Computed values

r2SCAN gives substitutional Mn_Ti at the coincidence-site interface of C54-structure TiSi2(001) with WC-structured TaN(0001) terminated by Ta (substituting on the most compressed Ti site, one solute atom per 1.38 nm², matched at 7:19 surface cells, rotated by 4.2°, TaN strained by -1.2% and -1.8%, with a the shortest axis and c the longest) (remark: not checked against measurements; an idealized interface, with no sites tried inside the TaN; the host has moments that may be an artifact) a ΔE_seg from a substitutional site in bulk TiSi2 (negative = attractive) of -0.20 eV.

rev-vdW-DF2 gives Co substituting for Ti at the coincidence interface of C54 TiSi2(001) with two sheets of graphene (one solute atom per 0.59 nm², matched at 1:4 surface cells, rotated by 0.1°, graphene strained by -2.8% and -3.4%, with a the shortest axis and c the longest) (remark: not checked against measurements; an idealized interface, with no sites tried inside the graphene) an E_seg,min (from a substitutional site in bulk TiSi2, negative if bound) of -1.08 eV.

RPBE predicts that substitutional As on a Si site at the C54 TiSi2(001)/N-terminated wurtzite AlN(000-1) coincidence interface (solute coverage of one atom per 0.79 nm², surface unit cells matched 4:9, relative rotation 0.1°, 2.5% and 1.9% strain on AlN, a < b < c setting) (remark: not checked against measurements; an idealized interface, with no sites tried inside the AlN) has an E_seg,min (from a substitutional site in bulk TiSi2, negative if bound) of -0.26 eV.

r2SCAN gives Si-site W at the coherently matched interface of TiSi2(001) (C54 structure) with SiO2(0001) (α-quartz, O termination) (substitutional on Si, 1.6 Å off the interface plane, area per solute 0.59 nm², surface cells matched 1:1, θ = 0.1°, ε(SiO2) = -2.9% and -3.4%, a < b < c convention) (remark: not checked against measurements; an idealized interface, with no sites tried inside the SiO2; may not be fully relaxed) a ΔE_seg from a substitutional site in bulk TiSi2 (negative = attractive) of -0.91 eV.